{"formula": "theta-Al2O3", "sg": "C2/m", "case": "at 5 GPa", "xc": "optB88-vdW", "electron effective mass [m_e]": 0.40}
{"formula": "KLiNb₂O₆", "sg": "No. 146", "xc": "vdW-DF-C09", "electron effective mass [m_e]": 0.96}
{"formula": "GaVO₄", "sg": "No. 65", "case": "under 15 GPa", "xc": "DFT (PBE)", "electron effective mass [m_e]": 0.74}
{"formula": "TiO₂-II", "sg": "No. 60", "case": "ε_biax = -1.5% in the (010) plane", "measured": "unstrained TiO2 (anatase, I41/amd): electron mass 1 m_e (approximate)", "xc": "DFT (PBE)", "remark": "doubtful", "electron effective mass [m_e]": 2.09}
{"formula": "LiLaSb2O7", "sg": "I-4m2", "case": "-4.5% biaxial strain in the (001) plane", "xc": "SCAN", "electron effective mass [m_e]": 0.31}
{"formula": "MgZnSn₂O₆", "sg": "No. 26", "xc": "DFT (PBE)", "electron effective mass [m_e]": 0.21}
{"formula": "NaBiF₂I₂", "sg": "No. 99", "xc": "revTPSS", "electron effective mass [m_e]": 0.33}
{"formula": "rutile ZnF₂", "sg": "No. 136", "case": "-1.5% [001] uniaxial strain", "xc": "PBE+D3", "electron effective mass [m_e]": 0.43}
{"formula": "Mg₂Cd₄Se₃Te₃", "sg": "No. 156", "xc": "r2SCAN meta-GGA", "electron effective mass [m_e]": 0.15}
{"formula": "SnSi₅Ge₆", "sg": "No. 115", "xc": "DFT (PBE)", "electron effective mass [m_e]": 0.29}
{"formula": "GaAl₃O₆", "sg": "No. 146", "case": "+5.4% shear deformation between [112̄0] and [0001]", "xc": "DFT (PBE)", "electron effective mass [m_e]": 0.38}
{"formula": "SnGeSi2O8", "sg": "Cmm2", "xc": "r2SCAN meta-GGA", "electron effective mass [m_e]": 0.33}